With PBEsol+D3, we obtain for a nanosheet of rhombohedral BiSbSeTe$_{2}$ (space group #166) (3-layer-thick film) (remark: doubtful) an electron affinity of 4.62 eV.
With r2SCANh, we obtain for As$_{\mathrm{Ge}}$ in thortveitite-type Sc$_{2}$Ge$_{2}$O$_{7}$ (sublattice concentration 1/8) a calculated widest gap near the Fermi level of 3.118 eV, a calculated gap between filled and empty levels of 1.584 eV, a net spin moment of the cell of 1 μB and a largest spin moment on one atom of 0.220 μB.
Calculations on Be substituting for Al (site 2 of 2) in Ga2Al2As3Sb (space group P3m1) (1 in 8) with DFT-PBEsol yield a substitution energy of 0.67 eV.
Calculations on the tetragonal RuCrNbTa(110) surface (space group #99) (10.9 Å thick film) with DFT-HSE06 yield a calculated band gap of 0.00 eV.
Calculations on N substituting for O (2-fold site) in Ca3Ga2O6 (space group I4/mmm) (8.33% N) with DFT-r2SCAN yield a net spin moment of the cell of 1 μB and a largest spin moment on one atom of 0.644 μB.
Calculations on Cd substituting for Al in Nb2Cr3Al (space group R-3m) (1 in 4) with HSEsol yield a density of states within about 0.4 eV of the Fermi level of 0.452 states/eV per atom.
Calculations on the orthorhombic Zn$_{2}$CuRh$_{3}$(010) surface (space group #65) (18.9 Å thick film) with DFT-PBEsol yield a surface energy of 1.98 J/m².
With DFT-PBEsol, we obtain for Se$_{\mathrm{P}}$ in tetragonal W$_{3}$P (space group #121) (12.5% Se substitution) a density of states within about 0.4 eV of the Fermi level of 0.612 states/eV per atom.
Calculations on Ga substituting for Ti in ZrTiTe4 (space group P2/m) (1 in 4) with r2SCAN+rVV10 yield a substitution energy of 2.54 eV.
With r2SCAN+SOC, we obtain for Ti3AuAl2 (space group P4/mmm) a volume of 16.2 Å³ per atom.
With DFT-HSE06, we obtain for neutral Cd$_{\mathrm{Te}}$ (next to 3 Cd and 3 Pb) in rhombohedral SnCdPb$_{2}$Te$_{4}$ (space group #160) (simulation box of 32 atoms) a calculated widest gap near the Fermi level of 0.351 eV and a calculated gap between filled and empty levels of 0.000 eV.
Calculations on cubic WBaO$_{3}$ (space group #221) with DFT-r2SCAN yield a density of states within about 0.4 eV of the Fermi level of 0.350 states/eV per atom.
With PBEsol+DMFT, we obtain for the tetragonal Ga$_{2}$Co$_{2}$Sr(100) surface (space group #129) (4.2 Å thick film) a calculated band gap of 0.00 eV.
With DFT-r2SCAN, we obtain for the monoclinic Mo$_{3}$Ta$_{5}$(010) surface (space group #12) (6.4 Å thick film) a work function of 3.94 eV.
With DFT (LDA), we obtain for A15 PtCr$_{3}$ (remark: doubtful: it includes the strain energy of another functional's geometry) an energy of formation of -0.02 eV per atom.
Calculations on the orthorhombic Ni$_{2}$Ru$_{3}$Mo(010) surface (space group #38) (6.7 Å thick film) with DFT-PBEsol yield a mean distance to the nearest neighbour of 2.488 Å, a distance between the film's outermost nuclei of 5.213 Å and a shortest distance between two atoms of 2.362 Å.